formula & symmetry & theory & m$_{e}$* [m_e] \\
\hline
He & Fm-3m & r2SCAN+rVV10 & 1.50 \\
Rb$_{4}$PoSe & P4/mmm, no. 123 & r2SCAN+rVV10 & 0.31 \\
Ba$_{2}$ZnSe$_{2}$F$_{2}$ & P-4m2, no. 115 & r2SCAN & 0.34 \\
monoclinic Na₂PtCl₂F₄ & C2/m & r2SCAN & 7.60 \\
RbLiUCl5 & C2/c & r2SCAN+U & 8.60 \\
Ca$_{3}$Si$_{2}$P$_{4}$ & P2$_{1}$/c, no. 14 & r2SCAN & 0.56 \\
Lu$_{2}$Te$_{4}$O$_{11}$ & C2/c, no. 15 & r2SCAN & 2.40 \\
LiGaSe2 & Pna21 & r2SCAN & 0.32 \\
monoclinic Na₃UTe₄ & P2/c & r2SCAN+rVV10 & 13.00 \\
NiCo$_{2}$Mn$_{3}$(PO$_{4}$)$_{6}$ & P1, no. 1 & r2SCAN+U & 1.10 \\
TiV$_{2}$O$_{6}$ & C2/m, no. 12 & r2SCAN+U & 4.50 \\
Na3LiU2Te6 & C2/m & r2SCAN+rVV10 & 3.40 \\
Rb$_{5}$NbS$_{4}$F$_{2}$ & Amm2, no. 38 & r2SCAN+rVV10 & 2.60 \\
MnMo$_{2}$O$_{8}$ & P-1, no. 2 & r2SCAN+U+rVV10 & 3.30 \\
C$_{20}$H$_{24}$ & R-3, no. 148 & r2SCAN+rVV10 & 2.10 \\
Cs3ZnF5 & I4/mcm & r2SCAN & 0.53 \\
Cu$_{2}$As$_{2}$O$_{7}$ & C2/m, no. 12 & r2SCAN & 3.30 \\
Ba$_{2}$MgAs$_{2}$ & Cmc2$_{1}$, no. 36 & r2SCAN+rVV10 & 0.45 \\
RbAgRe$_{2}$O$_{8}$ & C2/m, no. 12 & r2SCAN & 3.50 \\
BaGdCuO$_{2}$(BO$_{3}$) & P4bm, no. 100 & r2SCAN & 1.00 \\
SmCrO$_{3}$ & Pnma, no. 62 & r2SCAN+U & 1.20 \\
PtSe$_{2}$Br$_{2}$ & C2/m, no. 12 & r2SCAN+rVV10 & 1.30 \\
CsNaV$_{2}$Cl$_{8}$ & R-3, no. 148 & r2SCAN+U+rVV10 & 12.00 \\
Na$_{2}$CoO$_{3}$ & C2/m, no. 12 & r2SCAN+U & 2.50 \\